Simulation summary

1. a-InGaZnO4 at a low density of 5.53 g/cm³, Ga atom (bonded to 4 O; 3.42 Å from the defect) (the higher in shift of 2 such) at interstitial H (charge +1; as a hydroxyl; nearest metals Ga at 2.3 Å, Zn at 2.6 Å, Zn at 2.7 Å, Ga at 2.9 Å and In at 3.1 Å): r2SCAN (remark: not checked against measurements; a learned potential made the glass; without the cell's charged background, about 0.2 eV higher per unit of positive charge; with the core hole its sign may differ) initial-state ΔBE(Ga 1s) vs. the Ga mean in the defect-free film 0.44 eV, defect-induced initial-state shift in the Ga 1s binding energy of the same atom 0.06 eV